First-principles data

When the silver niobium oxide AgNb₃O₈ (C2/c, no. 15) is calculated with PBEsol, the CBM effective mass is 1.57 m0.
We ran PBEsol on intermetallic Ca₂Pt₃Cu (R3̄m, no. 166) and found that its volume per atom is 17.7 A^3/atom.
We ran PET-OMAD-S (machine-learned potential) on In₅Ga₂P₃As₄ (R3m, no. 160) (remark: without LO-TO splitting) and found that its ω_max(Γ) is 344 cm-1.
When α-germanium telluride (R3m, no. 160) (-0.5% axial strain in the [11̄00] direction) is calculated with HSE06, the mean strain normal to the load axis is 0.172 %.
We ran PBEsol on the cadmium cobalt oxide CdCo₂O₃ (P3m1, no. 156) (remark: not the ground state) and found that its formation energy is -0.69 eV per atom.
We ran HSE06 on the cesium lithium zinc selenide CsLiZnSe₂ (I4̄m2, no. 119) (in the CsLiZnS₂ lattice) and found that its calculated E_gap is 3.41 eV.
We ran HSE06 on FeGa2Si (P63/mmc) and found that its formation energy is 0.25 eV per atom.
We ran r2SCAN on Nb₂AsP (Cm, no. 8) and found that its formation energy is -0.95 eV per atom.